First-principles data

compound	space group	method	remark	calculated in-gap extent of unoccupied surface states below the bulk CBM [eV]	calculated energy by which filled surface states extend into the bandgap [eV]	calculated portion of the bandgap spanned by surface states [eV]
chalcopyrite Ga0.5Al0.5As	I-42d, tetragonal	a search for surface states (r2SCAN)	may differ on a face or cut of like energy	0.48	0.00	0.48